Simulation summary

compound	case	functional	remark	initial-state O 1s binding energy relative to the average for oxygen in the defect-free film [eV]	initial-state ΔBE(O 1s) vs. the same atom without the defect [eV]
a-GaZnO (Ga:Zn = 1:2)	O atom (bonded to 1 Ga and 2 Zn; 3.86 Å from the defect) at interstitial H (charge -1; as a hydroxyl; nearest metals Zn at 2.4 Å, Zn at 2.4 Å, Ga at 2.5 Å, Zn at 2.9 Å and Zn at 3.1 Å)	r2SCAN meta-GGA	not checked against measurements; a learned potential made the glass; metals trap two of the electrons, and in HSE06 such forms are almost never as stable as charge +1; includes a lasting rearrangement of the glass; without the cell's charged background, about 0.2 eV higher per unit of positive charge; with the core hole its sign may differ	-0.18	0.06
a-InGaO (In:Ga = 1:2)	O atom (bonded to 3 Ga; 2.74 Å from the defect) at an O vacancy holding one H (charge +1; as H on metal; the missing O was bonded to 1 In and 3 Ga; nearest metals Ga at 1.9 Å, Ga at 1.9 Å, Ga at 2.4 Å, In at 2.7 Å and Ga at 3.2 Å)	r2SCAN meta-GGA	not checked against measurements; a learned potential made the glass; without the cell's charged background, about 0.2 eV higher per unit of positive charge; with the core hole its sign may differ	-0.12	0.07
a-GaZnO (Ga:Zn = 1:1)	O atom (bonded to 1 Ga and 2 Zn; 1.76 Å from the defect) at an O vacancy (charge +2; the missing O was bonded to 2 Ga and 1 Zn; nearest metals Zn at 2.0 Å, Ga at 2.2 Å, Ga at 2.9 Å, Zn at 3.3 Å and Ga at 3.5 Å)	r2SCAN meta-GGA	not checked against measurements; a learned potential made the glass; without the cell's charged background, about 0.2 eV higher per unit of positive charge; with the core hole its sign may differ	-0.06	0.03
amorphous Ga-Zn oxide (Ga:Zn = 1:5)	O atom (bonded to 4 Zn; 2.98 Å from the defect) at an O vacancy (charge 0; the missing O was bonded to 4 Zn; nearest metals Zn at 1.5 Å, Zn at 1.5 Å, Zn at 1.9 Å, Zn at 2.4 Å and Zn at 3.4 Å)	r2SCAN meta-GGA	not checked against measurements; a learned potential made the glass; with the core hole its sign may differ	-0.15	0.11
a-InGaO (In:Ga = 1:5)	O atom (bonded to 3 Ga; 3.40 Å from the defect) at an O vacancy (charge 0; the missing O was bonded to 3 Ga; nearest metals Ga at 1.4 Å, Ga at 1.7 Å, Ga at 2.1 Å, Ga at 3.1 Å and Ga at 3.6 Å)	r2SCAN meta-GGA	not checked against measurements; a learned potential made the glass; with the core hole its sign may differ	0.19	0.12
amorphous phase of In-Ga-Zn-O with 1:4:1 cation stoichiometry	O atom (bonded to 2 In and 1 Ga; to 2 In and 2 Ga without the defect; 2.94 Å from the defect) at an O vacancy holding one H (charge +1; as H on metal; the missing O was bonded to 1 In, 2 Ga and 1 Zn; nearest metals Ga at 1.8 Å, In at 2.3 Å, Ga at 2.8 Å, Zn at 2.9 Å and Zn at 3.2 Å)	r2SCAN meta-GGA	not checked against measurements; a learned potential made the glass; without the cell's charged background, about 0.2 eV higher per unit of positive charge; with the core hole its sign may differ	-0.31	-0.38
a-GaZnO (Ga:Zn = 5:1)	O atom (bonded to 2 Ga and 1 Zn; 2.87 Å from the defect) at interstitial H (charge -1; as a hydroxyl; nearest metals Ga at 2.3 Å, Ga at 2.4 Å, Ga at 2.4 Å, Zn at 2.7 Å and Ga at 3.1 Å)	r2SCAN meta-GGA	not checked against measurements; a learned potential made the glass; metals trap two of the electrons; includes a lasting rearrangement of the glass; without the cell's charged background, about 0.2 eV higher per unit of positive charge; with the core hole its sign may differ	-0.80	-0.26
a-InZnO (In:Zn = 2:1)	O atom (bonded to 3 In and 2 Zn; to 3 In and 1 Zn without the defect; 3.93 Å from the defect) at an O vacancy (charge +2; the missing O was bonded to 2 In and 2 Zn; nearest metals Zn at 2.0 Å, In at 2.2 Å, Zn at 2.3 Å, In at 2.4 Å and In at 3.6 Å)	r2SCAN meta-GGA	not checked against measurements; a learned potential made the glass; includes a lasting rearrangement of the glass; without the cell's charged background, about 0.2 eV higher per unit of positive charge; with the core hole its sign may differ	0.01	-0.16
a-InZnO (In:Zn = 1:3)	O atom (bonded to 4 Zn; 3.46 Å from the defect) at an O vacancy holding one H (charge -1; as H on metal; the missing O was bonded to 1 In and 3 Zn; nearest metals Zn at 1.9 Å, Zn at 2.1 Å, Zn at 2.1 Å, In at 2.2 Å and Zn at 3.1 Å)	r2SCAN meta-GGA	not checked against measurements; a learned potential made the glass; it may ionize in a larger cell; metals trap two of the electrons, and in HSE06 such forms are almost never as stable as charge +1; without the cell's charged background, about 0.2 eV higher per unit of positive charge; with the core hole its sign may differ	0.31	0.09
a-GaZnO (Ga:Zn = 2:1)	O atom (bonded to 2 Ga and 1 Zn; 2.90 Å from the defect) at interstitial H (charge -1; as H on metal; nearest metals Ga at 1.5 Å, Zn at 2.2 Å, Ga at 2.7 Å, Ga at 3.2 Å and Zn at 3.7 Å)	r2SCAN meta-GGA	not checked against measurements; a learned potential made the glass; usually not the lowest form at this charge; without the cell's charged background, about 0.2 eV higher per unit of positive charge; with the core hole its sign may differ	0.36	0.07
amorphous In-Ga-Zn oxide (In:Ga:Zn = 3:2:1)	O atom (bonded to 1 In, 1 Ga and 1 Zn; 3.36 Å from the defect) at an O vacancy with one H 2.0 Å away (charge -1; as H on metal; the missing O was bonded to 3 In and 1 Ga; the metals nearest to the vacant site are Ga at 1.8 Å, In at 1.8 Å, In at 2.2 Å, In at 2.4 Å and Ga at 3.8 Å)	r2SCAN meta-GGA	not checked against measurements; a learned potential made the glass; it may ionize in a larger cell; metals trap two of the electrons, and in HSE06 such forms are almost never as stable as charge +1; without the cell's charged background, about 0.2 eV higher per unit of positive charge; with the core hole its sign may differ	0.00	-0.02
a-InGaO (In:Ga = 3:1)	O atom (bonded to 3 In; 3.63 Å from the defect) at an O vacancy holding one H (charge +1; as H on metal; the missing O was bonded to 3 In and 1 Ga; nearest metals In at 2.1 Å, Ga at 2.2 Å, In at 2.2 Å, In at 2.5 Å and In at 3.4 Å)	r2SCAN meta-GGA	not checked against measurements; a learned potential made the glass; without the cell's charged background, about 0.2 eV higher per unit of positive charge; with the core hole its sign may differ	-0.33	-0.01
amorphous phase of In-Ga-Zn-O with 2:3:1 cation stoichiometry	O atom (bonded to 2 In and 1 Ga; 2.66 Å from the defect) at an O vacancy holding one H (charge -1; as H on metal; the missing O was bonded to 2 In and 2 Ga; nearest metals Ga at 1.8 Å, In at 2.4 Å, Ga at 2.5 Å, In at 3.1 Å and In at 3.3 Å)	r2SCAN meta-GGA	not checked against measurements; a learned potential made the glass; it may ionize in a larger cell; metals trap two of the electrons, and in HSE06 such forms are almost never as stable as charge +1; without the cell's charged background, about 0.2 eV higher per unit of positive charge; with the core hole its sign may differ	0.32	0.24
a-InZnO (In:Zn = 1:1)	O atom (bonded to 1 In and 3 Zn; to 1 In and 2 Zn without the defect; 3.88 Å from the defect) at interstitial H (charge -1; as a hydroxyl; nearest metals Zn at 2.3 Å, In at 2.5 Å, Zn at 2.5 Å, Zn at 2.7 Å and In at 3.0 Å)	r2SCAN meta-GGA	not checked against measurements; a learned potential made the glass; it may ionize in a larger cell; metals trap two of the electrons, and in HSE06 such forms are almost never as stable as charge +1; includes a lasting rearrangement of the glass; without the cell's charged background, about 0.2 eV higher per unit of positive charge; with the core hole its sign may differ	-0.26	0.10
amorphous InGaZnO4	O atom (bonded to 2 In and 1 Ga; 2.90 Å from the defect) at an O vacancy (charge +2; the missing O was bonded to 1 In, 1 Ga and 2 Zn; nearest metals Zn at 1.9 Å, Ga at 2.0 Å, Zn at 2.4 Å, In at 2.5 Å and Ga at 3.2 Å)	r2SCAN meta-GGA	not checked against measurements; a learned potential made the glass; without the cell's charged background, about 0.2 eV higher per unit of positive charge; with the core hole its sign may differ	0.04	0.14
amorphous In-Ga-Zn oxide (In:Ga:Zn = 4:1:1)	O atom (neighbours In at 2.10 Å (which has 5 O), In at 2.15 Å (5 O), In at 2.18 Å (4 O); 2.34 Å from the defect) at an O vacancy with one H 3.6 Å away (charge -1; as H on metal; the missing O was bonded to 2 In, 1 Ga and 1 Zn; the metals nearest to the vacant site are Zn at 1.8 Å, In at 1.8 Å, Zn at 2.5 Å, In at 2.7 Å and In at 3.5 Å)	r2SCAN meta-GGA	not checked against measurements; a learned potential made the glass; it may ionize in a larger cell; metals trap two of the electrons, and in HSE06 such forms are almost never as stable as charge +1; without the cell's charged background, about 0.2 eV higher per unit of positive charge; with the core hole its sign may differ	-0.51	-0.86
amorphous phase of In-Ga-Zn-O with 2:1:3 cation stoichiometry	O atom (neighbours In at 2.07 Å (which has 5 O), In at 2.12 Å (4 O), In at 2.16 Å (5 O); 2.63 Å from the defect) at interstitial H (charge -1; as H on metal; nearest metals Ga at 1.6 Å, In at 2.1 Å, In at 2.9 Å, Zn at 3.4 Å and Ga at 3.7 Å)	r2SCAN meta-GGA	not checked against measurements; a learned potential made the glass; usually not the lowest form at this charge; includes a lasting rearrangement of the glass; without the cell's charged background, about 0.2 eV higher per unit of positive charge; with the core hole its sign may differ	-0.63	-0.72
a-InZnO (In:Zn = 5:1)	O atom (bonded to 3 In; 3.30 Å from the defect) at interstitial H (charge +1; as a hydroxyl; nearest metals In at 2.7 Å, Zn at 2.7 Å, In at 2.8 Å, In at 2.9 Å and In at 3.2 Å)	r2SCAN meta-GGA	not checked against measurements; a learned potential made the glass; includes a lasting rearrangement of the glass; without the cell's charged background, about 0.2 eV higher per unit of positive charge; with the core hole its sign may differ	0.23	-0.05
a-InGaO (In:Ga = 1:1)	O atom (bonded to 1 In and 2 Ga; 2.85 Å from the defect) at an O vacancy (charge 0; the missing O was bonded to 3 In and 1 Ga; nearest metals Ga at 1.6 Å, In at 2.1 Å, In at 2.3 Å, In at 2.6 Å and In at 3.2 Å)	r2SCAN meta-GGA	not checked against measurements; a learned potential made the glass; with the core hole its sign may differ	-0.42	-0.16
amorphous phase of In-Ga-Zn-O with 2:1:2 cation stoichiometry	O atom (bonded to 2 In and 1 Zn; 3.99 Å from the defect) at an O vacancy holding one H (charge -1; as H on metal; the missing O was bonded to 1 In, 1 Ga and 1 Zn; nearest metals Ga at 1.5 Å, Zn at 1.9 Å, In at 2.0 Å, Zn at 3.4 Å and Zn at 3.7 Å)	r2SCAN meta-GGA	not checked against measurements; a learned potential made the glass; it may ionize in a larger cell; metals trap two of the electrons, and in HSE06 such forms are almost never as stable as charge +1; without the cell's charged background, about 0.2 eV higher per unit of positive charge; with the core hole its sign may differ	-0.29	-0.13
a-InGaO (In:Ga = 2:1)	O atom (bonded to 3 In; to 2 In and 1 Ga without the defect; 3.33 Å from the defect) at an O vacancy holding two H (charge 0; as two H on metals; the missing O was bonded to 2 In and 2 Ga; nearest metals In at 1.9 Å, Ga at 2.1 Å, In at 2.1 Å, Ga at 2.9 Å and Ga at 3.4 Å)	r2SCAN meta-GGA	not checked against measurements; a learned potential made the glass; includes a lasting rearrangement of the glass; with the core hole its sign may differ	-0.32	0.22
amorphous phase of In-Ga-Zn-O with 1:2:1 cation stoichiometry	O atom (bonded to 2 Ga and 1 Zn; 3.63 Å from the defect) at interstitial H (charge -1; as a hydroxyl; nearest metals In at 2.5 Å, Zn at 2.6 Å, In at 2.7 Å, In at 2.7 Å and Zn at 2.8 Å)	r2SCAN meta-GGA	not checked against measurements; a learned potential made the glass; it may ionize in a larger cell; metals trap two of the electrons, and in HSE06 such forms are almost never as stable as charge +1; includes a lasting rearrangement of the glass; without the cell's charged background, about 0.2 eV higher per unit of positive charge; with the core hole its sign may differ	0.23	0.00
amorphous phase of In-Ga-Zn-O with 1:3:2 cation stoichiometry	O atom (bonded to 1 Ga and 3 Zn; to 1 In, 1 Ga and 2 Zn without the defect; 3.68 Å from the defect) at interstitial H (charge -1; as a hydroxyl; nearest metals Zn at 2.7 Å, Ga at 2.7 Å, Ga at 2.9 Å, In at 2.9 Å and Ga at 3.2 Å)	r2SCAN meta-GGA	not checked against measurements; a learned potential made the glass; metals trap two of the electrons, and in HSE06 such forms are almost never as stable as charge +1; without the cell's charged background, about 0.2 eV higher per unit of positive charge; with the core hole its sign may differ	-0.03	0.18
a-InZnO (In:Zn = 1:5)	O atom (bonded to 2 In and 2 Zn; 3.40 Å from the defect) at an O vacancy holding one H (charge -1; as H on metal; the missing O was bonded to 2 In and 2 Zn; nearest metals Zn at 1.8 Å, In at 2.3 Å, In at 2.4 Å, Zn at 2.7 Å and Zn at 3.6 Å)	r2SCAN meta-GGA	not checked against measurements; a learned potential made the glass; it may ionize in a larger cell; metals trap two of the electrons, and in HSE06 such forms are almost never as stable as charge +1; without the cell's charged background, about 0.2 eV higher per unit of positive charge; with the core hole its sign may differ	-0.27	-0.43
amorphous phase of In-Ga-Zn-O with 3:1:1 cation stoichiometry	O atom (bonded to 1 In and 2 Ga; 2.97 Å from the defect) at interstitial H (charge -1; as H on metal; nearest metals In at 1.9 Å, In at 1.9 Å, Ga at 3.2 Å, Ga at 3.3 Å and Ga at 3.3 Å)	r2SCAN meta-GGA	not checked against measurements; a learned potential made the glass; usually not the lowest form at this charge; without the cell's charged background, about 0.2 eV higher per unit of positive charge; with the core hole its sign may differ	-0.23	0.11
amorphous In-Ga-Zn oxide (In:Ga:Zn = 1:3:6)	O atom (bonded to 1 In, 1 Ga and 1 Zn; 2.94 Å from the defect) at interstitial H (charge -1; as a hydroxyl; nearest metals Zn at 2.3 Å, Zn at 2.5 Å, Ga at 2.6 Å, Ga at 2.6 Å and Zn at 2.7 Å)	r2SCAN meta-GGA	not checked against measurements; a learned potential made the glass; it may ionize in a larger cell; metals trap two of the electrons, and in HSE06 such forms are almost never as stable as charge +1; without the cell's charged background, about 0.2 eV higher per unit of positive charge; with the core hole its sign may differ	0.01	-0.03
non-crystalline Ga2O3	O atom (bonded to 4 Ga; 2.72 Å from the defect) at interstitial H (charge -1; as H on metal; nearest metals Ga at 1.6 Å, Ga at 2.0 Å, Ga at 2.7 Å, Ga at 2.9 Å and Ga at 2.9 Å)	r2SCAN meta-GGA	not checked against measurements; a learned potential made the glass; usually not the lowest form at this charge; without the cell's charged background, about 0.2 eV higher per unit of positive charge; with the core hole its sign may differ	0.23	-0.16
amorphous phase of In-Ga-Zn-O with 1:1:2 cation stoichiometry	O atom (bonded to 2 In and 2 Zn; 3.13 Å from the defect) at an O vacancy (charge +2; the missing O was bonded to 1 Ga and 3 Zn; nearest metals Zn at 2.2 Å, Zn at 2.3 Å, Zn at 2.3 Å, Ga at 2.7 Å and Zn at 3.2 Å)	r2SCAN meta-GGA	not checked against measurements; a learned potential made the glass; without the cell's charged background, about 0.2 eV higher per unit of positive charge; with the core hole its sign may differ	0.47	0.39